amorphous Ta2O5, In on Ta's site, mean over sites; HSE06 (remark: this method failed its lab check; a learned potential made the glass); (0/-) defect level above the top of the valence band: 2.31 eV; (0/-) defect level below the bottom of the conduction band: 2.57 eV; (-/2-) defect level above the top of the valence band: 1.47 eV; (-/2-) defect level below the bottom of the conduction band: 3.41 eV; (2-/3-) defect level above the top of the valence band: 4.76 eV; (2-/3-) defect level below the bottom of the conduction band: 0.13 eV
amorphous Al2O3, Rh on Al's site, mean over sites; HSE06 (remark: this method failed its lab check; a learned potential made the glass); (+/0) defect level above the top of the valence band: 1.31 eV; (+/0) defect level below the bottom of the conduction band: 4.15 eV; (0/-) defect level above the top of the valence band: 3.10 eV; (0/-) defect level below the bottom of the conduction band: 2.36 eV; (-/2-) defect level above the top of the valence band: 4.68 eV; (-/2-) defect level below the bottom of the conduction band: 0.78 eV
amorphous HfO2, N on O's site, mean over sites; r2SCAN (remark: the same calculation in HSE06 failed its lab check; a learned potential made the glass); (+/0) defect level above the top of the valence band: 1.20 eV; (0/-) defect level above the top of the valence band: 1.17 eV; (+/-) defect level above the top of the valence band: 1.19 eV
Si₄₀N₄₀O₂₀ glass, hydrogen at the nitrogen position (HN), mean over sites; r2SCAN (remark: the same calculation in HSE06 failed its lab check in oxides; a learned potential made the glass); (2+/+) defect level above the top of the valence band: 0.88 eV; (+/0) defect level above the top of the valence band: 0.85 eV; (0/-) defect level above the top of the valence band: 3.07 eV; (2+/0) defect level above the top of the valence band: 0.86 eV
Si₄₂.₈₆N₅₇.₁₄ glass, sodium at the silicon position (NaSi), mean over sites; r2SCAN (remark: the same calculation in HSE06 failed its lab check in oxides; a learned potential made the glass); (-/2-) defect level above the top of the valence band: 1.31 eV; (2-/3-) defect level above the top of the valence band: 1.67 eV; (-/3-) defect level above the top of the valence band: 1.49 eV
Ti₃₃.₃₃O₆₆.₆₇ glass, fluorine at the oxygen position (FO), mean over sites; r2SCAN (remark: the same calculation in HSE06 failed its lab check; a learned potential made the glass); (+/0) defect level above the top of the valence band: 2.87 eV; (0/-) defect level above the top of the valence band: 2.88 eV; (+/-) defect level above the top of the valence band: 2.88 eV
Al₂₅Hf₁₂.₅O₆₂.₅ glass, magnesium at the aluminum position (MgAl), mean over sites; HSE06 (remark: this method failed its lab check; a learned potential made the glass); (0/-) defect level above the top of the valence band: 1.02 eV; (0/-) defect level below the bottom of the conduction band: 4.71 eV